Q: What does BEEF-vdW give for Cu2O (copper(I) oxide) (space group P43212, No. 96)?
A: The computed VBM–CBM gap is 0.00 eV.
As measured, Cu2O (cuprite, Pn-3m) has a band gap of 2.1 eV.

Q: What does hybrid DFT (HSE06) give for a (111)-oriented Y6In2C surface (space group Fm-3m, No. 225) (16.8 Å slab)?
A: The computed VBM–CBM gap is 0.00 eV.

Q: What does r2SCAN+SOC give for the (110) surface of Y4AgAl3 (space group P4/mmm) (10.0 Å film)?
A: The computed VBM–CBM gap is 0.00 eV.

Q: What does hybrid DFT (HSE06) give for a (100)-oriented BaSr2Zn4 surface (space group Immm, No. 71) (11.0 Å slab)?
A: The computed VBM–CBM gap is 0.00 eV.